Simulation summary

At the optB88-vdW//rev-vdW-DF2 level, adsorbed CH₃CCH on Si-terminated CoSi₂(111) (remark: the same calculation in rev-vdW-DF2 missed its lab check on binding energies) shows a Gibbs adsorption energy within the harmonic approximation at 200 °C and 10 Pa of -0.91 eV, a Gibbs adsorption energy within the harmonic approximation at 300 °C and 10 Pa of -0.63 eV and a Gibbs adsorption energy within the harmonic approximation at 400 °C and 10 Pa of -0.36 eV.

According to RPBE-D3//r2SCAN+rVV10, NH2 adsorbed on Si(100)-(2×1), with one OH and one H on each dimer, and every OH on the same side of the row (coverage 0.85 per nm², reacted: its N on 2 Si, inserted into a surface bond, and in the surface 1 Si-Si bond opened) (remark: not checked against measurements; electrons probably enter the slab's conduction band, so it's sensitive to the cell and method; other products may be lower) has a reactive adsorption energy from the gas (negative if exothermic) of -2.19 eV.